Calculated properties

According to PBE, ScIn₃O₆ (space group R32) (38% unlike-species pairs, R32 ordering) has a formation energy from the elements of -2.0 eV atom⁻¹.
As measured, PtTe2 (P-3m1) has a formation enthalpy of -14 kcal/mol (298 K). At the optB88-vdW level, moncheite (platinum ditelluride) (remark: doubtful: it relaxed to a cell whose proportions differ from the given one's by over 8%) shows a formation energy from the elements of -0.3 eV atom⁻¹.
At the PBEsol level, Zr₂InBiTe₂ (space group P4̄m2) shows a formation energy from the elements of -0.6 eV atom⁻¹.
At the PBEsol level, Mn₃CdZn₂ (space group Cmmm) shows a formation energy from the elements of 0.2 eV atom⁻¹.
According to PBEsol, B₃InP₄ (space group P4̄m2) has a formation energy from the elements of -0.1 eV atom⁻¹.
According to SevenNet-l3i5 (machine-learned potential), lithium magnesium germanate (space group C2/m) has a formation energy from the elements of -2.1 eV atom⁻¹.
At the PBE level, Be₈FeSi₄ (space group C2/m) shows a formation energy from the elements of 0.3 eV atom⁻¹.
According to PBE, ZrNbMo2Si4 (space group Pmmm) (remark: doubtful: it includes the strain energy of another functional's geometry) has a formation energy from the elements of -0.2 eV atom⁻¹.
At the PBEsol level, Sc2O2Se (space group I4/mmm) shows a formation energy from the elements of -3.0 eV atom⁻¹.
According to r2SCAN, ZnVAsO6 (space group Cm) has a formation energy from the elements of -1.8 eV atom⁻¹.
According to PBE+D3(BJ), ordered TiS₁.₅Se₀.₅ (space group Cm) has a formation energy from the elements of -1.2 eV atom⁻¹.
At the MACE-MPA-0 (machine-learned potential) level, W₂AlC (space group P6₃/mmc) shows a formation energy from the elements of 0.0 eV atom⁻¹.